Computed values

crystal	space group	system	theory	remark	result	expt.
Al$_{8}$Mn$_{4}$U	I4/mmm	-	DFT-PBEsol	doubtful	near-Fermi-level density of states (DOS, window half-width ≈ 0.4 eV) 1.021 states/eV per atom; spin polarisation in the vicinity of the Fermi level -27.63 %; maximum atom-resolved spin moment 1.947 μ_B	-
Fe$_{5}$Si$_{4}$W	P4/mmm	-	PET-OMat-S (machine-learned potential)	-	Hill shear modulus 132.2 GPa; Young's modulus (Voigt–Reuss–Hill average) 336.4 GPa; elastic modulus C$_{11}$ 449.9 GPa; elastic modulus C$_{12}$ 142.8 GPa; elastic modulus C$_{13}$ 151.1 GPa; elastic modulus C$_{33}$ 430.4 GPa	-
Nb$_{5}$W$_{4}$	I4/mmm	-	MACE-MPA-0 (machine-learned potential)	-	elastic modulus C$_{44}$ 46.04 GPa; Poisson's ratio from the Hill-averaged bulk and shear moduli 0.371; polycrystalline longitudinal elastic wave velocity v$_{l}$ 5.205 km/s; transverse wave speed c$_{T}$ in a polycrystalline solid 2.358 km/s; elastic Debye temperature θ$_{D}$ 306.8 K	-
AsCaMgPSr	Cmc2$_{1}$	(100)-plane biaxial strain: +1.2%	DFT-HSE06	-	mean atomic volume 26.4 Å^3/atom	-
Co$_{3}$Ni$_{2}$Pd	P3m1	-	MACE-MPA-0 (machine-learned potential)	-	Hill shear modulus 97.97 GPa; Young's modulus (Voigt–Reuss–Hill average) 252.0 GPa; elastic modulus C$_{11}$ 344.8 GPa; elastic modulus C$_{12}$ 141.2 GPa; elastic modulus C$_{13}$ 105.8 GPa; elastic modulus C$_{33}$ 373.7 GPa	-
NbNi$_{2}$Si$_{3}$	R3m	-	RPA@r2SCAN	-	formation energy per atom -0.27 eV atom⁻¹	-
hexagonal FeGeMn	-	-	r2SCAN+SOC	-	magnetic moment per atom 1.95 μB/atom	-
Co3Ni7	Amm2	+1% uniaxial strain along [100]	PET-OMat-S (machine-learned potential)	-	mean atomic volume 10.8 Å^3/atom	-
I$_{6}$Li$_{2}$Re	P$\bar{3}$1m	-	DFT-HSE06	not the ground state	magnetic moment per atom 0.33 μB/atom	-
N$_{5}$Ta$_{4}$	I4/m	[100] axis strained uniaxially by -4.5%	CHGNet 0.3.0 (machine-learned potential)	-	mean atomic volume 11.2 Å^3/atom	-
Ta$_{3}$V$_{5}$	P4/mmm	-	OFR2	-	mean atomic volume 14.9 Å^3/atom	-
C$_{10}$H$_{8}$Br$_{2}$Cl$_{2}$N$_{2}$Pd	P$\bar{1}$	under 2 GPa pressure	PET-MAD-S 1.6+D3(BJ) (machine-learned potential)	without LO-TO splitting	highest optical phonon frequency at Γ 3245 cm^-1	-
AsS$_{4}$Sb$_{2}$	R$\bar{3}$m	-	PET-MAD-S 1.6 (machine-learned potential)	doubtful: it includes the strain energy of another functional's geometry	formation energy per atom -0.06 eV atom⁻¹	-
Cd$_{2}$InSc$_{3}$	P4/mmm	-	BEEF-vdW	-	min. optical phonon freq. at Γ (imag. as negative) 78.50 cm^-1	-
CrPt5	P4/mmm	-	PET-OMat-S (machine-learned potential)	-	elastic modulus C$_{44}$ 81.18 GPa; Poisson's ratio from the Hill-averaged bulk and shear moduli 0.345; polycrystalline longitudinal elastic wave velocity v$_{l}$ 4.102 km/s; transverse wave speed c$_{T}$ in a polycrystalline solid 1.995 km/s; elastic Debye temperature θ$_{D}$ 271.0 K	-
Sn5S2SeTe2	I4mm	-	DFT (LDA)	-	formation energy per atom -0.42 eV atom⁻¹	-
Li2SnGeS4	Cm	-1.5% biaxial strain in the (100) plane, other dimensions held	SCAN+rVV10	doubtful	conduction-band effective mass 0.48 m_0	-
Ag$_{4}$Au$_{3}$In$_{3}$Ni$_{2}$	P3m1	-	DFT-HSE06	-	formation energy per atom 0.07 eV atom⁻¹	-
Mg$_{2}$Pb$_{3}$S$_{3}$Se$_{2}$	Imm2	(001)-plane biaxial strain: -1%	DFT-HSE06	-	longest Pb bond length in the first coordination shell 3.184 Å; lattice strain perpendicular to the (001) planes 0.740 %	-
CoInMn$_{2}$	F$\bar{4}$3m	(001)-plane biaxial strain: +2.4%	DFT-PBEsol	doubtful	near-Fermi-level density of states (DOS, window half-width ≈ 0.2 eV) 0.687 states/eV per atom; mean carrier speed at the Fermi energy 1.872 10⁵ m/s; spin polarisation in the vicinity of the Fermi level -2.59 %; maximum atom-resolved spin moment 3.153 μ_B; elastic strain energy 6.298 meV atom⁻¹; direction-averaged in-plane stress σ$_{ip}$ (positive for tension) 2.741 GPa	-
Ge$_{2}$SSe$_{2}$Sn	P3m1	-	optB88-vdW	-	formation energy per atom -0.39 eV atom⁻¹	-
Pb4SnS4Te	I4mm	-	MS0	doubtful: it includes the strain energy of another functional's geometry	formation energy per atom -0.41 eV atom⁻¹	-
AlCoMnRh	P$\bar{4}$3m	-	TM	doubtful: it includes the strain energy of another functional's geometry	formation energy per atom -0.47 eV atom⁻¹	-
MoO$_{12}$W$_{3}$	I4mm	[100] axis strained uniaxially by +2.4%	vdW-DF3-opt2	-	calculated E$_{g}$^dir 0.376 eV	-
O$_{7}$PbTi$_{3}$	P2$_{1}$/m	[010] axis strained uniaxially by +3%	DFT-r2SCAN	-	unit cell dimension a 6.546 Å; lattice parameter b 3.928 Å; lattice parameter c 10.64 Å; crystal density 5.667 g/cm³; average nearest-neighbor distance ⟨d$_{NN}$⟩ 1.924 Å; shortest Ti–X distance (X in the first shell) 1.771 Å	unstrained O7PbTi3 (monoclinic, P21/m): density 5790 kg/m³, or 5.79 g/cm³
AsPt$_{5}$Sc	P4/mmm	-	PET-OMat-S (machine-learned potential)	-	Hill shear modulus 67.11 GPa; Young's modulus (Voigt–Reuss–Hill average) 179.5 GPa; elastic modulus C$_{11}$ 260.4 GPa; elastic modulus C$_{12}$ 150.7 GPa; elastic modulus C$_{13}$ 144.7 GPa; elastic modulus C$_{33}$ 255.4 GPa	-
C$_{12}$H$_{4}$F$_{4}$Cl$_{2}$Se$_{2}$	P$\bar{1}$	uniaxial [010] strain of -1.5%, laterally clamped	rVV10	-	elastic strain energy 0.865 meV atom⁻¹; uniaxial normal stress (compression negative) -1.447 GPa	-
Ag$_{2}$CdS$_{2}$Se$_{2}$Si	C2	(001)-plane biaxial strain: +1.6%	TASK	-	orientationally averaged effective hole mass (harmonic average) 0.940 m_0; median energy of optical excitations 6.673 eV	-
Al2InGaSe2S2	P1	-	r2SCAN+D3(BJ)	-	mean atomic volume 24.7 Å^3/atom	-
Rh$_{8}$Ru	I4/mmm	-	DFT-r2SCAN	-	unit cell dimension a 8.069 Å; lattice parameter c 3.799 Å; crystal density 12.41 g/cm³; average nearest-neighbor distance ⟨d$_{NN}$⟩ 2.660 Å; shortest Rh–X distance (X in the first shell) 2.646 Å; longest Rh bond length in the first coordination shell 2.732 Å	-
C$_{4}$H$_{5}$AsO$_{4}$S	P$\bar{1}$	-	GW (G0W0@r2SCAN)	-	calculated E$_{g}$^dir 4.874 eV	-
Ag$_{2}$Br$_{2}$I$_{2}$Zn	P1	-	DFT-HSE06	-	mean atomic volume 34.4 Å^3/atom	-